Simulation summary

rev-vdW-DF2 run on adsorbed CFO on Rh(100) (remark: this method missed its lab check) finished: formation energy (against H2O(g), CH4(g), HF(g) and H2(g)) = 1.23 eV
RPBE//rev-vdW-DF2 run on Al(CH3CH(CH2)CH3)3Br/Al-terminated D0₂₃-ZrAl3(110) (remark: the same calculation in rev-vdW-DF2 missed its lab check) finished: formation energy (against Al(s), HBr(g), CH4(g) and H2(g)) = 8.49 eV
r2SCAN+rVV10//rev-vdW-DF2 run on adsorbed CH2C(O)CCHCHC on Pt(111) (remark: the same calculation in rev-vdW-DF2 missed its lab check) finished: formation energy (against CH4(g), H2O(g) and H2(g)) = 7.29 eV
HISS run on O interstitial in amorphous In-Ga-Zn-O (In:Ga:Zn = 2:1:1), at a site where it rests at charge 0 as a peroxide ion, with O bonded to In at 2.18 Å, Ga at 2.19 Å, In at 2.24 Å, and O bonded to In at 2.11 Å, Fermi level at the conduction band minimum, against ½O2 (remark: a learned potential made the glass; not checked against measurements, and a related check on crystals missed; a single hole may be bound too weakly; one site in one model; a lower form of another sort isn't counted) finished: formation energy (charge -1) = 0.53 eV